With r²SCAN, we obtain for ordered Ba₀.₂₅Sr₀.₇₅O in Pm3̄m, No. 221 a G-modulus of 52 GPa and an elastic modulus of 130 GPa.